Computed values

When the P4$_2$/nmc Nb$_4$O$_5$ (100)/Cmc2$_1$ Si$_2$N$_2$O (110) interface is calculated with r²SCAN+rVV10 with HSE06 band edges (remark: this method failed a lab check: a barrier's change between two metals on one substrate), the n-SBH is 3.46 eV and the p-SBH is 3.19 eV. When I41/amd Sn(100) on Pnma YScO3(001) is calculated with r²SCAN+rVV10 with HSE06 band edges (remark: this method failed a lab check: a barrier's change between two metals on one substrate), the n-SBH is 2.93 eV and the p-SBH is 3.37 eV. When Sb on ZnO(10-10) is calculated with r²SCAN with HSE06 band edges (remark: this method failed its lab check), the n-SBH is 0.06 eV and the p-SBH is 2.44 eV. When Rh (111) in contact with delafossite-type CuAlO$_2$ (01$\bar{1}$2) is calculated with r²SCAN+rVV10 with HSE06 band edges, the n-SBH is 1.89 eV. When CuZn (110) in contact with rhombohedral perovskite-type LaAlO$_3$ (10$\bar{1}$4) is calculated with r²SCAN+rVV10 with HSE06 band edges, the n-SBH is 1.62 eV. We ran r²SCAN+rVV10 with HSE06 band edges on the Pm$\bar{3}$m Ni$_3$Ge (100)/P6$_3$mc ZnO (10$\bar{1}$0) interface (remark: this method failed a lab check: a barrier's change between two metals on one substrate) and found that its n-SBH is 0.27 eV and its p-SBH is 2.25 eV. When the P4$_2$/mnm IrO$_2$ (101)/I$\bar{4}$2d MgGeAs$_2$ (101) interface is calculated with r²SCAN+rVV10 with HSE06 band edges (remark: this method failed a lab check: a barrier's change between two metals on one substrate), the n-SBH is 0.80 eV and the p-SBH is 0.71 eV. We ran r²SCAN+rVV10 with HSE06 band edges on Pm-3m ScAl3(111) on Pbca HfO2(011) (remark: this method failed a lab check: a barrier's change between two metals on one substrate) and found that its n-SBH is 1.64 eV and its p-SBH is 4.37 eV. When the I4/mcm Zr$_2$Ni (110)/Fm$\bar{3}$m K$_2$Pt (111) interface is calculated with r²SCAN+rVV10 with HSE06 band edges (remark: this method failed a lab check: a barrier's change between two metals on one substrate), the n-SBH is 0.09 eV and the p-SBH is 1.73 eV. We ran r²SCAN+rVV10 with HSE06 band edges on Pm-3m YMg(100) on P-421m BaTe3(001) (remark: this method failed a lab check: a barrier's change between two metals on one substrate) and found that its n-SBH is 0.31 eV and its p-SBH is 1.07 eV. When a HfSi$_2$ contact on Si (001), with segregated H is calculated with r²SCAN with HSE06 band edges (remark: this method failed its lab check), the n-SBH is 0.23 eV and the p-SBH is 0.89 eV. When the Pm$\bar{3}$m NiAl (110)/Pn$\bar{3}$m Ag$_2$O (110) interface is calculated with r²SCAN+rVV10 with HSE06 band edges (remark: this method failed a lab check: a barrier's change between two metals on one substrate), the n-SBH is 0.04 eV and the p-SBH is 0.99 eV. When Fm-3m ScSb(100) on P63/mmc InSe(0001) is calculated with r²SCAN+rVV10 with HSE06 band edges (remark: this method failed a lab check: a barrier's change between two metals on one substrate), the n-SBH is -0.24 eV and the p-SBH is 1.36 eV. We ran r²SCAN+rVV10 with HSE06 band edges on Fddd TiSi2(001) on R-3c AlF3(0001) (remark: this method failed a lab check: a barrier's change between two metals on one substrate) and found that its n-SBH is 2.73 eV and its p-SBH is 8.02 eV. We ran r²SCAN+rVV10 with HSE06 band edges on Pd(111) on CaF2(110) (fluorite structure) and found that its n-SBH is 5.21 eV. When an amorphous Y$_{0.6}$Mg$_{0.4}$O$_{0.79}$N$_{0.34}$/4H-SiC stack is calculated with r²SCAN with hybrid band edges (remark: a learned potential made the glass; this method failed a lab check: barrier for electrons), the conduction band offset (barrier for electrons) is -0.396 eV. We ran r²SCAN with HSE06 band edges on a ScH$_2$ contact on α-Ga$_2$O$_3$ (0001) (remark: this method failed its lab check) and found that its n-SBH is -0.01 eV and its p-SBH is 4.63 eV. We ran r²SCAN with HSE06 band edges on MgRh on Ge(001) (remark: this method failed its lab check) and found that its n-SBH is 0.56 eV and its p-SBH is 0.10 eV. We ran r²SCAN+rVV10 with HSE06 band edges on the P6$_3$/mmc V$_2$AlC (0001)/Fm$\bar{3}$m HgF$_2$ (111) interface (remark: this method failed a lab check: a barrier's change between two metals on one substrate) and found that its n-SBH is -0.24 eV and its p-SBH is 2.73 eV. When a Mo$_3$Ga contact on c-BN (110) is calculated with r²SCAN with HSE06 band edges (remark: this method failed its lab check), the n-SBH is 3.36 eV and the p-SBH is 2.42 eV. We ran r²SCAN with HSE06 band edges on a Li contact on CdS (10$\bar{1}$0) (remark: this method failed a lab check: a barrier's change between two contacts on one III–V crystal; this method failed a lab check: a barrier's change between two nitrides or other such compounds on Si or Ge) and found that its n-SBH is -0.38 eV and its p-SBH is 2.55 eV. When the Pmmn Cu$_3$Ge (001)/Immm CsO (010) interface is calculated with r²SCAN+rVV10 with HSE06 band edges (remark: this method failed a lab check: a barrier's change between two metals on one substrate), the n-SBH is 2.49 eV and the p-SBH is 0.73 eV. When amorphous Ta2O5 on GaN is calculated with r²SCAN with hybrid band edges (remark: a learned potential made the glass; this method failed a lab check: barrier for electrons), the conduction band offset (barrier for electrons) is 1.355 eV. When the Fm$\bar{3}$m La (111)/R$\bar{3}$m AgScO$_2$ (01$\bar{1}$2) interface is calculated with r²SCAN+rVV10 with HSE06 band edges (remark: this method failed a lab check: a barrier's change between two metals on one substrate), the n-SBH is 0.71 eV and the p-SBH is 2.81 eV.